DFT results

r²SCAN gives germanium hopping between interstitial positions in Ti2N (titanium nitride) (P4_2/mnm, No. 136) (remark: not checked against measurements; a lower, disordered structure isn't counted) a migration energy along [001] of 0.24 eV, a migration energy for three-dimensional diffusion of 2.72 eV, a formation energy of the highest transition state for Ge migration, referenced to bulk Ge of 3.81 eV, an energy of the true interstitial relative to the lowest-energy configuration, in which it occupies a host site of 0.02 eV and a migration barrier for purely interstitial diffusion, without occupying a host lattice site of 0.22 eV.